{"compound": "In5N2P2As", "space_group": "R3m", "system": "+0.8% biaxial strain in the (0001) plane", "method": "PBEsol", "theoretical band gap [eV]": 0.00}
{"compound": "ScBiSb2Se2Te4", "space_group": "Pm, monoclinic", "system": "+1% (010) biaxial strain", "method": "HSE06+D3(BJ)", "theoretical band gap [eV]": 1.02}
{"compound": "BaSnHgO2Cl2", "space_group": "Cm, monoclinic", "system": "cell parameters taken from SnPbHgO2Cl2", "method": "HSE06", "theoretical band gap [eV]": 3.27}
{"compound": "SrGeS2", "space_group": "R-3m, rhombohedral", "method": "HSE06", "theoretical band gap [eV]": 2.35}
{"compound": "LaPt4Zn", "space_group": "F-43m, cubic", "method": "HISS", "theoretical band gap [eV]": 0.00}
{"compound": "CaBi2ZrO6", "space_group": "R3, rhombohedral", "system": "at 1.5 gigapascals", "method": "HSE06", "theoretical band gap [eV]": 4.30}
{"compound": "Ga2AlP2As", "space_group": "I-4m2", "system": "-1.5% biaxial strain in the (001) plane", "method": "HSE06", "theoretical band gap [eV]": 1.98}
{"compound": "1T-tin(IV) selenide", "system": "sheared by +3.38% between the [11-20] and [0001] axes", "experiment": "SnSe2 (P-3m1): band gap 1.0 eV (n-type)", "method": "SCAN0", "theoretical band gap [eV]": 2.20}
{"compound": "Si7Ge9", "space_group": "P3m1", "system": "+1.6% uniaxial strain along [0001]", "method": "HSE06", "theoretical band gap [eV]": 0.69}
{"compound": "HfBC", "space_group": "P6_3/mmc, hexagonal", "method": "HSE06", "theoretical band gap [eV]": 0.00}
{"compound": "Li2MgZnAs2", "space_group": "P-4m2, tetragonal", "method": "WC", "theoretical band gap [eV]": 0.95}
{"compound": "Li2InAlS4", "space_group": "I-4", "method": "HSE06", "theoretical band gap [eV]": 4.07}
{"compound": "LaTiC", "space_group": "Pmmn, orthorhombic", "method": "HSE12s", "theoretical band gap [eV]": 0.00}
{"compound": "zinc metagermanate ilmenite", "system": "-1.5% (11-20) biaxial strain", "method": "RS-DDH", "theoretical band gap [eV]": 5.27}
{"compound": "SnGe7C2", "space_group": "I-4m2, tetragonal", "system": "+2% (100) biaxial strain", "method": "r2SCAN", "theoretical band gap [eV]": 0.00}
{"compound": "MgHg2STe2", "space_group": "P3m1, trigonal", "method": "PBEsol", "theoretical band gap [eV]": 0.00}